Calculated properties

We ran r²SCAN+rVV10 on a free-standing (001) film of 6 cation layers cut from polar orthorhombic (Pca21) HfO2 (polar axis c, with 1 HF taken up on each face per 26 Å² cell, faces named by its polarization as cut) (remark: not checked against measurements; the film left that phase as it relaxed, and what it became depends on the search) and found that its cation sublattice layer spacing L1–L2 (L1 at the positive face of the polarization P) is 2.596 Å, its cation sublattice layer spacing L2–L3 (L1 at the positive face of the polarization P) is 2.625 Å, its cation sublattice layer spacing L3–L4 (L1 at the positive face of the polarization P) is 2.609 Å, its cation sublattice layer spacing L4–L5 (L1 at the positive face of the polarization P) is 2.604 Å and its cation sublattice layer spacing L5–L6 (L1 at the positive face of the polarization P) is 2.582 Å.
We ran HSE06 on the N_O–Mg_Si center in alpha-quartz silicon(IV) oxide (charge 0, spin 1/2, about C1 symmetry, nucleus: O with 2 Si at 1.62 to 1.64 Å, 2.71 Å from the atom with the most spin) and found that its principal component of A(¹⁷O) with the smallest absolute value is -2.44 MHz, its oxygen-17 hyperfine interaction tensor eigenvalue with the middle absolute value is -2.96 MHz, its ¹⁷O HFC principal value Aii (greatest in magnitude) is -6.50 MHz and its A_iso^core(¹⁷O) is 0.63 MHz.
We ran r²SCAN ΔSCF on r²SCAN+rVV10 geometries on a Si atom (bonded to 4 O, and to O of the surface) of intact adsorbed Si(OEt)4 on bare a-InGaZnO4 (at a coverage of 0.86/nm²) (remark: its lab check passed, but had no case like this; one small patch, and a learned potential made the glass; at best metastable, as a reacted form is lower) and found that its Si 2p3/2 binding energy (referenced to the vacuum level of the adsorbate-free surface, calibrated to one measured line) is 108.22 eV.
We ran r²SCAN+rVV10//rev-vdW-DF2 on the elementary step *RhCl(PF3)2 + *AlH3 → *Rh(PF3)2 + *AlH3Cl on the Rh(111) surface (remark: the same calculation in rev-vdW-DF2 missed its lab check; the slab's lower magnetic state isn't used) and found that its activation energy relative to the separately adsorbed reactants is 0.51 eV.
We ran r²SCAN+rVV10 on the etch step (*Si)GeCl3 + Cl(g) → *Si• + GeCl4(g) (Cl• breaking the last Ge-Si back bond, from the Ge side; once the site has reacted with 2 Cl2; Ge in place of the reacting Si atom) on Si(100)-(2×1) surface with every surface dimer terminated by one Cl per atom (cell area 1.18 nm²) (remark: includes the strain of a crowded layer; without the halogen atom's spin-orbit coupling) and found that its ZPE correction to the transition-state energy (vs. separated reactants) is 0.00 eV, its zero-point vibrational energy correction to the adsorption energy before reaction is 0.01 eV and its zero-point energy correction to the reaction energy, from separated reactants to separated products is 0.02 eV.
We ran r²SCAN molecular dynamics on the recoil ejection of N from the surface of (10-10) face of AlN with no adsorbed species (kick 50° from the outward normal at a random open azimuth to the N atom, which has 3 N-Al bonds to the surface and is outermost, 0.93 nm² cell at 0 K, one trajectory after a recoil of 10.58 eV) and found that its maximum attractive force on the departing N atom is 3.77 eV/Å, its upward displacement of the N atom at maximum force is 0.97 Å, its exit angle relative to the surface normal as the nitrogen breaks free is 47 degrees, its kinetic energy of the outgoing nitrogen atom transverse to the surface normal as it comes free is 0.37 eV, its kinetic energy of the substrate when N clears the surface is 0.61 eV and its max. displacement in the slab as the N gets clear is 0.32 Å.
We ran PBEsol ΔSCF on r²SCAN+rVV10 geometries on a surface Mo atom (bonded to O and 10 Mo, and to 2 O of the adsorbate; 1.1 Å below the adsorbate-free surface's top heavy atom; Mo-O 2.10 Å, Mo-Mo 2.64 to 3.19 Å, Mo-adsorbate O 2.13 to 2.34 Å) beside intact adsorbed hexafluoroacetylacetone (enol) on p(2×1)-O/Mo(110) (0.5 ML, threefold hollow) (at a coverage of 0.89/nm²) (remark: its lab check passed, but had no case like this; at best metastable, as a reacted form is lower) and found that its Fermi-referenced Mo 3d5/2 XPS binding energy calibrated to a single measured peak is 228.39 eV and its Mo 3d5/2 chemical shift referenced to the substrate's own Mo 3d5/2 line is 0.50 eV.
We ran transition-state theory on r²SCAN+rVV10 on the reaction Hf(NO3)4 → HfN4O12* (with its ring open) at a full inhibitor layer of bis(dimethylamino)dimethylsilane (bound by SiMe2(NMe2)2 → SiC6H17N2* + ½ H2; 1.9 per nm²) on clean Ru(0001) surface (10 Pa gas pressure, 1.57 nm² cell) (remark: not checked against measurements; the inhibitors move aside, over an unknown barrier; with estimated vibrations) and found that its log10 of the net turnover frequency in s⁻¹ at 150 °C, neglecting competing reactions is 4.1, its log10 of the net turnover frequency in s⁻¹ at 250 °C, neglecting competing reactions is 4.0 and its log10 of the net turnover frequency in s⁻¹ at 350 °C, neglecting competing reactions is 4.0.